{"compound": "monoclinic Sn3Ge4Si5", "space_group": "Pm", "system": "neutral Ge antisite on the Si site (site 3 of 5), 24-atom cell", "method": "GGA-PBEsol", "density of states within about 0.4 eV of the Fermi level [states/eV per atom]": 0.070}
{"compound": "triclinic Ag3As2O8", "space_group": "P-1", "system": "neutral missing O atom (site 1 of 4), 26-atom cell", "method": "HISS", "density of states within about 0.4 eV of the Fermi level [states/eV per atom]": 0.203}
{"compound": "monoclinic Ag4CdHgSi2Se2Te6", "space_group": "Cm", "method": "MACE-MPA-0+D3(BJ) (machine-learned potential)", "shear modulus (Hill average) [GPa]": 10.07, "Young's modulus (Hill average) [GPa]": 28.08, "highest zone-centre vibration of the computed cell [cm⁻¹]": 356.7, "energy of mixing from Ag2CdSiSeTe3 and Ag2HgSiSeTe3 in the P1 structure [meV/atom]": 0.001, "Poisson's ratio (Hill average)": 0.394, "longitudinal speed of sound in a polycrystal [km/s]": 3.085}
{"compound": "trigonal RbLiCrO4", "space_group": "P31c", "system": "Cl atom occupying an O lattice site (5-fold site), 1 in 24", "method": "HSE", "net spin moment of the cell [μB]": 1, "largest spin moment on one atom [μB]": 0.922}
{"compound": "tetragonal ordered Mg0.6Hg0.4Se (100)", "space_group": "I-4m2", "system": "4.3 Å film", "method": "HISS", "ionization potential [eV]": 6.32}
{"compound": "trigonal Ra2SrPo3 (10-10)", "space_group": "P-3m1", "system": "4.4 Å film", "method": "HSE", "ionization potential [eV]": 4.61}
{"compound": "monoclinic BaSr2Mg2As4", "space_group": "C2/m", "method": "vdW-DF3-opt2", "remark": "doubtful: it includes the strain energy of another functional's geometry", "energy of mixing from Ba3Mg2As4 and Sr3Mg2As4 in the C2/m structure [meV/atom]": 21.26}
{"compound": "MnCoRh2Al4", "space_group": "I4mm", "method": "SOGGA", "density of states within about 0.4 eV of the Fermi level [states/eV per atom]": 0.480, "spin polarisation near the Fermi level [%]": -32.56, "largest spin moment on one atom [μB]": 1.827}
{"compound": "orthorhombic ScLiHfSe4", "space_group": "Imma", "method": "BLYP", "formation energy [eV/atom]": -1.66}
{"compound": "zinc-blende indium monoarsenide", "space_group": "F-43m", "system": "Mn atom occupying an In lattice site, 25% Mn", "method": "BEEF-vdW", "net spin moment of the cell [μB]": 4, "largest spin moment on one atom [μB]": 3.826}
{"compound": "Ba2LaAg6", "space_group": "P6/mmm", "method": "AM05", "density of states within about 0.2 eV of the Fermi level [states/eV per atom]": 0.606}
{"compound": "monoclinic FeCo3B4", "space_group": "Pm", "system": "Mn atom occupying a Co lattice site (site 1 of 3), 1 in 12", "method": "GGA-PBEsol", "density of states within about 0.4 eV of the Fermi level [states/eV per atom]": 0.638, "spin polarisation near the Fermi level [%]": -32.81, "net spin moment of the cell [μB]": 5.759, "largest spin moment on one atom [μB]": 1.519}